crystal  system  method  remark  participation of the named motion in the band [%]
a-SiO<sub>2</sub> terminated by OH at an areal density of 4.1 nm⁻²  band of the bend of OH bonded to Si (the 3rd highest in wavenumber of 3 such; 4 modes per cell) at the reacting site before the step O-H* + SiMe3Cl → O-SiMe3* + HCl, 1.5 nm² per periodic cell  r2SCAN+rVV10  one small patch, and a learned potential made the glass  63
OH-terminated α-Al<sub>2</sub>O<sub>3</sub>(0001) with 15.3 bridging OH nm⁻²  band of the skeletal bend at CH bonded to two C and Hf (the lower in wavenumber of 2 such; one mode per cell) at the reacting site after the step O-H* + Hf(MeCp)2Me(OMe) → O-Hf(MeCp)2(OMe)* + CH4, 1.4 nm² per periodic cell  r2SCAN+rVV10  the product may have lower forms  69
H-passivated Si(100)-2×1 surface made up of H–Si–Si–H dimers  band of the rock of CH3 bonded to C (mixed with the C-C stretch of CH3 bonded to C; N-C stretch of CH3 bonded to N; the 3rd highest in wavenumber of 4 such; one mode per cell) at the reacting site after the step Si-H* + Hf(NEtMe)4 → Si-Hf(NEtMe)3* + HNEtMe, 1.2 nm² per periodic cell  r2SCAN+rVV10  the product may have lower forms  20
hydroxylated (-111)-oriented monoclinic HfO<sub>2</sub> surface with 2.3 × 10¹⁴ terminal and 2.3 × 10¹⁴ bridging OH per cm²  band of the Hf-O stretch of O bonded to two Hf (mixed with the skeletal bend at Hf bonded to two Cl and two O; one mode per cell) at the reacting site after the step O-H* + O-HfCl3* → (O)2HfCl2* + HCl (earlier: HfCl4 binds at O-H and loses Cl as HCl), 1.3 nm² per periodic cell  r2SCAN+rVV10  the product may have lower forms; less sure, as it couples to atoms that were held  41
β-Si3N4(0001) with 6.0 NH2 and 6.0 NH per nm²  band of the antisymmetric deformation of CH3 bonded to Si (4 modes per cell) at the reacting site after the step N-H* + SiMe3(NMe2) → N-SiMe2(NMe2)* + CH4, 1.5 nm² cell  r2SCAN+rVV10  the product may have lower forms  77
NH<sub>2</sub>/H-terminated AlN(10-10) (one NH<sub>2</sub> on each surface Al, one H on each surface N)  band of the wag of NH2 bonded to Al (mixed with the torsion of NH2 bonded to Al; 5 modes per cell) at the reacting site before the step N-H* + MoO2Cl2 → N-MoO2Cl* + HCl, 0.9 nm² per periodic cell  r2SCAN+rVV10  less sure, as it couples to atoms that were held  65
bare Cu(111)  band of the skeletal bend at CH bonded to two C (mixed with the bend of CH bonded to two C and Cu; C-C stretch of CH bonded to two C; the 2nd highest in wavenumber of 5 such; one mode per cell) at the reacting site after the step aniline → NHPh* + H* (aniline dissociates at a bond to H), 0.9 nm² cell  r2SCAN+rVV10  the product may have lower forms  22
otherwise H-passivated (110) surface of Ge  band of the torsion of SiH bonded to Ge (mixed with the bend of H bonded to Ge and Si; one mode per cell) at the reacting site after the step SiH3* → SiH* + H2(g) (at two bonded surface atoms (Ge-SiH3 and Ge-H)), 1.4 nm² per periodic cell  r2SCAN+rVV10  the product may have lower forms  73